Zn3Te (Pm-3m) was studied in r2SCAN+rVV10, from the optical spectrum, where its plasma energy of the free electrons equals 8.99 eV.
CuSiB6 (Cmce) was studied in HSE06, where its computed least direct gap equals 1.97 eV.